Computed values

| Compound | Space group | Theory | Result |
|---|---|---|---|
| Ca2PtSi | P2_1/m, #11 | PET-OMAD-S (machine-learned potential) | modulus of rigidity (Hill average) 22.66 GPa; Hill Young's modulus EH 60.02 GPa; Poisson's ratio νH in the Hill approximation 0.324; aggregate compressional wave velocity VP 4.047 km/s; transverse sound velocity vt of the polycrystalline aggregate 2.065 km/s; θD from elastic constants 239.8 K |
| MgZn5O6 | C2/m, #12 | PBEsol | modulus of rigidity (Hill average) 74.24 GPa; Hill Young's modulus EH 196.0 GPa; Poisson's ratio νH in the Hill approximation 0.320; aggregate compressional wave velocity VP 6.614 km/s; transverse sound velocity vt of the polycrystalline aggregate 3.402 km/s |